First-principles data

At the harmonic transition-state theory on optB88-vdW//rev-vdW-DF2 level, the reaction Ir(CH2CHCHCH2)(Cp)* + O* → Ir(cyclo[CCHCHCHCH])(CH2CHCHCH2)* + OH* on Ir(111) (remark: the same calculation in rev-vdW-DF2 missed its lab check on barriers; an adsorbate's ring lies on the surface, and has nearly left its metal; a lower path, on which other bonds change too, may exist) shows a log₁₀(k_−1/s⁻¹), reverse step, per site with θ = 1 for each reacting adsorbate, T = 300 °C of -15.0.